Computed values

r2SCAN predicts that GdYO2Se in P3m1 has a mean Gd Bader volume of 15.3 Å^3, a mean Y Bader volume of 13.4 Å^3, a mean O Bader volume of 14.7 Å^3 and a mean Se Bader volume of 30.3 Å^3. r2SCAN gives AgBi2Se3F in P21/m an electric field gradient Vzz at Ag of 3.26 ×10²¹ V/m², an EFG asymmetry parameter η at the Ag site of 0.90, an electric field gradient Vzz at F of -5.00 ×10²¹ V/m² and an EFG asymmetry parameter η at the F site of 0.35. r2SCAN+rVV10 gives Pb3TcO6 in Cmc21 a net magnetic moment μ of 0.0 μB/atom. r2SCAN+rVV10 gives Ag3SbSe2S2 in C2 a conduction-band effective mass of 0.20 m₀. r2SCAN gives Sr3CaCu in Pm-3m a R(450 nm) of 53 %, a R(550 nm) of 69 %, a R(633 nm) of 75 % and a R(650 nm) of 74 %. r2SCAN gives Ti6NiC4 in Cmcm an imaginary part of the interband dielectric function at 0.5 eV of 68, an imaginary part of the interband dielectric function at 0.75 eV of 44, an imaginary part of the interband dielectric function at 1 eV of 37, an imaginary part of the interband dielectric function at 1.25 eV of 30, an imaginary part of the interband dielectric function at 1.5 eV of 18 and an imaginary part of the interband dielectric function at 2 eV of 15. r2SCAN predicts that Na2PdIn2O6 in C2/m has a hole mass along the b-axis of 2.2 m₀, an effective hole mass along a direction 7° from the a axis of 3.4 m₀ and a hole effective mass at 7° from the normal to the ab plane of 12 m₀. r2SCAN predicts that Sc3PtGaAl2Ge2 in Amm2 has a PDOS(EF) of scandium 3d orbitals per eV per atom of Sc of 0.77, a PDOS(EF) of platinum 5d orbitals per eV per atom of Pt of 0.31, a PDOS(EF) of gallium 4s orbitals per eV per atom of Ga of 0.075, a PDOS(EF) of gallium 4p orbitals per eV per atom of Ga of 0.27, a PDOS(EF) of aluminum 3p orbitals per eV per atom of Al of 0.24 and a PDOS(EF) of germanium 4s orbitals per eV per atom of Ge of 0.032. r2SCAN gives ScHf6N8 in Fm-3m a Sc 3d orbital occupancy per atom of 1.5, a normalized first moment of the occupied Sc 3d projected density of states about EF of -4.11 eV, a Hf 5d orbital occupancy per atom of 2.2, a normalized first moment of the occupied Hf 5d projected density of states about EF of -4.47 eV, a N 2p orbital occupancy per atom of 4.1 and a normalized first moment of the occupied N 2p projected density of states about EF of -4.56 eV. r2SCAN gives La2Pd2GeAs in P-6m2 an imaginary part of the interband dielectric function at 3 eV of 10 and an imaginary part of the interband dielectric function at 5 eV of 8.0. r2SCAN predicts that LaYIr2Ga4 in Amm2 has a formation energy from the elements of -0.8 eV atom⁻¹. r2SCAN gives Y3IrAl3GeSi in P-6 a mean Bader charge on yttrium atoms of 1.61 e, a mean Bader charge on iridium atoms of -4.31 e, a mean Bader charge on aluminum atoms of 1.38 e, a mean Bader charge on germanium atoms of -2.26 e and a mean Bader charge on silicon atoms of -2.39 e. r2SCAN predicts that CrPd3Pt12 in P4/mmm has an average volume per atom of 15 Å^3/atom. r2SCAN gives Hf3InN in Cmcm a C11 of 283 GPa, a C12 of 95.1 GPa, a C13 of 111 GPa, a C22 of 198 GPa, a C23 of 111 GPa and a C33 of 247 GPa. r2SCAN gives ThCu6 in Pnma a plasma frequency ωp of 3.38 eV, an rms Fermi velocity ⟨v_F²⟩^(1/2) of 3.83 ×10⁵ m/s, a bulk resistivity × electron mean free path of 17.8 ×10⁻¹⁶ Ω m², a smallest principal plasma frequency of 3.20 eV, a maximum Drude plasma frequency of 3.64 eV and a ρλ product along the best axis of 15.9 ×10⁻¹⁶ Ω m². r2SCAN gives the Mössbauer signal from 237Np nuclei in RbNpCl5 in C2/c a Np isomer shift relative to NpAl2 of -3 mm/s. r2SCAN gives Th2Pt3CuAl4 in P-4m2 a spin contribution to the total magnetic moment with SOC of 0.24 μB per formula unit. r2SCAN+rVV10 predicts that In2Te2Se in Cc has a shear modulus of 12.6 GPa, a Young's modulus of 32.1 GPa, a ν of 0.27, a theoretical density of 5.51 g/cm³, a bulk modulus B of 23.4 GPa and an elastic anisotropy index Aᵁ of 1.8. r2SCAN+rVV10 predicts that TmSb in Pm-3m has a g(EF) of 0.45 per eV per atom. r2SCAN+rVV10 gives LaScSb in I4/mmm an abs(CQ) for Sc of 9.08 MHz, a position of the highest-frequency peak in the scandium NQR spectrum of 1.92 MHz, an electric field gradient Vzz at Sb of 1.68 ×10²¹ V/m², an EFG asymmetry parameter η at the Sb site of 0.00, an abs(CQ) for Sb of 22.0 MHz and a position of the highest-frequency peak in the antimony NQR spectrum of 6.61 MHz. r2SCAN predicts that CaFeRuAs2 in I-4m2 has an average volume per atom of 18 Å^3/atom. r2SCAN+rVV10 predicts that LaIrIn2Te in P4/mmm has a compression modulus of 75 GPa. r2SCAN predicts that Ti3Co4Al in P4/mmm has a net magnetic moment μ of 0.4 μB/atom. r2SCAN+rVV10 predicts that Sb8S3 in R-3m has a PDOS(EF) of antimony 5s orbitals per eV per atom of Sb of 0.007, a PDOS(EF) of antimony 5p orbitals per eV per atom of Sb of 0.053 and a PDOS(EF) of sulfur 3p orbitals per eV per atom of S of 0.021. r2SCAN gives Y3RuGa3Si2 in P-62m a R(450 nm) of 54 %, a R(550 nm) of 45 %, a R(633 nm) of 47 % and a R(650 nm) of 47 %. r2SCAN predicts that Zr4SnC2Sb in P-6m2 has a C11 of 198 GPa, a C12 of 108 GPa, a C13 of 100 GPa, a C33 of 241 GPa and a C44 of 98.7 GPa. r2SCAN predicts that V4Zn2CN in P-3m1 has a C11 of 348 GPa, a C12 of 81.9 GPa, a C13 of 98.4 GPa, a C33 of 287 GPa, a C44 of 113 GPa and a C14 of 0.7 GPa. r2SCAN+rVV10 gives Ca2MgBi2 in P21/c a C46 of 2.1 GPa. r2SCAN with spin–orbit coupling gives Ba4SbAsO in Cmcm a valence-band spin splitting Δv of 0.00 meV, a valence-band spin-splitting strength αv of 0.00 eV Å, a conduction-band spin splitting Δc of 0.00 meV and a spin-splitting strength α in the conduction band of 0.00 eV Å. r2SCAN predicts that ZrCo6Ga6 in Immm has a maximum sphere-projected spin moment of 1.71 Bohr magnetons and an energy difference E_non-AM − EAM between the most stable non-altermagnetic and altermagnetic orders of -105 meV per magnetic atom. r2SCAN gives Au2GaAl in P21/c a PDOS(EF) of gold 5d orbitals per eV per atom of Au of 0.077, a PDOS(EF) of gallium 4s orbitals per eV per atom of Ga of 0.090, a PDOS(EF) of gallium 4p orbitals per eV per atom of Ga of 0.42 and a PDOS(EF) of aluminum 3p orbitals per eV per atom of Al of 0.32. r2SCAN predicts that LaYPt in P4/nmm has a La–Pt nearest-neighbor distance of 2.78 Å and an Y–Pt nearest-neighbor distance of 2.88 Å.